hexagonal La2O3, -1.5% uniaxial strain along [1-100] by DFT (PBEsol) => lowest zone-center optical phonon frequency (negative if imaginary) 103.7 cm⁻¹
LaLuCO (No. 160), +1.5% uniaxial strain along [0001] by DFT (PBEsol) => lowest zone-center optical phonon frequency (negative if imaginary) -79.50 cm⁻¹
In2BP2As (No. 44) by DFT (PBEsol) => lowest zone-center optical phonon frequency (negative if imaginary) 62.43 cm⁻¹
BaFCl (No. 216), at 4 GPa by DFT (PBE) => lowest zone-center optical phonon frequency (negative if imaginary) 122.4 cm⁻¹
GaAl3N4 (No. 215) by SevenNet-l3i5 (machine-learned potential) => lowest zone-center optical phonon frequency (negative if imaginary) 237.9 cm⁻¹
MgGaAlSe4 (No. 82), at 1 GPa by DFT (r2SCAN) => lowest zone-center optical phonon frequency (negative if imaginary) 83.85 cm⁻¹, ⟨ε∞⟩ 5.422, directionally averaged long-wavelength refractive index 2.329, birefringence (ne − no) 0.053
anhydrite (CaSO4) by DFT (PBEsol) => lowest zone-center optical phonon frequency (negative if imaginary) 59.87 cm⁻¹
BaTiO3 (No. 99), on the lattice of PbTiO3 by revPBE+U => lowest zone-center optical phonon frequency (negative if imaginary) 144.8 cm⁻¹, ⟨ε∞⟩ 4.752, directionally averaged long-wavelength refractive index 2.180, birefringence (ne − no) -0.116 [experiment: unstrained BaTiO3 (P4mm): electronic permittivity 5.4, refractive index 2.4 (average); unstrained BaTiO3 (tetragonal, P4mm): size of the birefringence 0.072 (single crystal, at 546.1 nm)]
cubic CaZrO3 (Pm-3m), at 3 GPa by rigid-ion Morse (force field) => lowest zone-center optical phonon frequency (negative if imaginary) -87.64 cm⁻¹
PbPdS2 (No. 74) by PET-MAD-S 1.6 (machine-learned potential) => lowest zone-center optical phonon frequency (negative if imaginary) 28.69 cm⁻¹
GeSiO4 (I41md) by DFT-LDA => lowest zone-center optical phonon frequency (negative if imaginary) 188.7 cm⁻¹, ⟨ε∞⟩ 3.800, directionally averaged long-wavelength refractive index 1.949, birefringence (ne − no) 0.070
GaAlPSb (No. 25), -2% biaxial strain in the (010) plane by DFT (r2SCAN) => lowest zone-center optical phonon frequency (negative if imaginary) 79.79 cm⁻¹
NaMgAs (No. 129) by DFT (PBE) => lowest zone-center optical phonon frequency (negative if imaginary) 82.13 cm⁻¹
ZrBeSi (No. 194), -0.75% biaxial strain in the (10-10) plane by DFT (PBEsol) => lowest zone-center optical phonon frequency (negative if imaginary) 187.8 cm⁻¹
MgZnO2 (No. 115), -1.5% biaxial strain in the (001) plane by DFT (PBE) => lowest zone-center optical phonon frequency (negative if imaginary) 173.1 cm⁻¹, ⟨ε∞⟩ 3.754
V6BiN2 (P312) by PET-OMAD-S (machine-learned potential) => lowest zone-center optical phonon frequency (negative if imaginary) -95.26 cm⁻¹
GaN by Tersoff (force field) => lowest zone-center optical phonon frequency (negative if imaginary) 153.7 cm⁻¹
In2PAs (P-4m2) by DFT (r2SCAN) => lowest zone-center optical phonon frequency (negative if imaginary) 50.26 cm⁻¹
wurtzite CdS by DFT (PBEsol) => lowest zone-center optical phonon frequency (negative if imaginary) 44.09 cm⁻¹
Sn2SbAuSe5 (P3m1) by PET-OMAD-S (machine-learned potential) => lowest zone-center optical phonon frequency (negative if imaginary) 32.25 cm⁻¹
Sc2GaN3 (Immm) by DFT (PBE) => lowest zone-center optical phonon frequency (negative if imaginary) 69.58 cm⁻¹, ⟨ε∞⟩ 9.788
Rb4CdAsP (No. 160), on the lattice of K4CdAsP by DFT (PBEsol) => lowest zone-center optical phonon frequency (negative if imaginary) 34.60 cm⁻¹
Mg2Co3Ni3C2 (P-4m2) by MACE-MPA-0 (machine-learned potential) => lowest zone-center optical phonon frequency (negative if imaginary) 93.00 cm⁻¹
spinel CdCr2S4, +1% biaxial strain in the (001) plane by DFT (r2SCAN) => lowest zone-center optical phonon frequency (negative if imaginary) 93.03 cm⁻¹